[HSE06] AgCd₂GaS₄ (silver cadmium gallium sulfide) in Cm, No. 8 (remark: with a line 99% as strong at 197 cm⁻¹): ν (strongest IR line, HSE06) = 227 cm^-1
[r2SCAN+rVV10] cubic HgF₂: ρ_calc = 9.42 g/cm3, atomization energy per atom = 2.49 eV atom⁻¹ [experiment: cohesive energy 2.25 eV per atom (heats of formation)]